Co3V4Zr2C3 in #15 was studied in DFT-r2SCAN, where its net magnetic moment equals 0.00 μB per atom.

CuCoP in #129 was studied in DFT-r2SCAN, where its net magnetic moment equals 0.14 μB per atom.

Within DFT-r2SCAN, SnRu2Mg in #225 is found to have a net magnetic moment of 0.14 μB per atom.

Within DFT-r2SCAN, Mn4Zr3Ge4 in #71 is found to have a net magnetic moment of 0.00 μB per atom.

BaCa5 in Cm was studied in DFT-r2SCAN, where its net magnetic moment equals 0.01 μB per atom.

GaRhRuNb in #216 was studied in DFT-r2SCAN, where its net magnetic moment equals 0.22 μB per atom.

V2OF7 in #8 was studied in r2SCAN+U+rVV10, where its net magnetic moment equals 0.10 μB per atom.

Au3HfMg2 in #123 was studied in DFT-r2SCAN, where its net magnetic moment equals 0.00 μB per atom.

Ti7In5 in C2/m was studied in DFT-r2SCAN, where its net magnetic moment equals 0.00 μB per atom.

Within DFT-r2SCAN, Cr2MnK3Se6 in #12 is found to have a net magnetic moment of 0.83 μB per atom.

VRb2I5Br in #42 was studied in r2SCAN+U+rVV10, where its net magnetic moment equals 0.00 μB per atom.

Within r2SCAN+rVV10, C24H22N2O22V2 in P-1 is found to have a net magnetic moment of 0.00 μB per atom.

FeV5 in #65 was studied in DFT-r2SCAN, where its net magnetic moment equals 0.00 μB per atom.

Within DFT-r2SCAN, Cr4P3 in #63 is found to have a net magnetic moment of 0.00 μB per atom.

Fe3V2Nb in #123 was studied in DFT-r2SCAN, where its net magnetic moment equals 0.51 μB per atom.

Cr2GeC in #166 was studied in DFT-r2SCAN, where its net magnetic moment equals 0.00 μB per atom.

In2Ni9Ce in #127 was studied in DFT-r2SCAN, where its net magnetic moment equals 0.00 μB per atom.

Within DFT-r2SCAN, Fr2AmF7 in C2/c is found to have a net magnetic moment of 0.40 μB per atom.

GaNiO3 in #2 was studied in r2SCAN+U, where its net magnetic moment equals 0.00 μB per atom.

ZrMn2Tl2S4 in #12 was studied in DFT-r2SCAN, where its net magnetic moment equals 0.00 μB per atom.

Within DFT-r2SCAN, InCu2F6 in #58 is found to have a net magnetic moment of 0.11 μB per atom.

Within r2SCAN+rVV10, Mn2NbSe6 in C2/m is found to have a net magnetic moment of 0.76 μB per atom.

Within DFT-r2SCAN, NbGd2KO6 in #12 is found to have a net magnetic moment of 0.00 μB per atom.

CeTl3Br6 in #14 was studied in r2SCAN+U, where its net magnetic moment equals 0.10 μB per atom.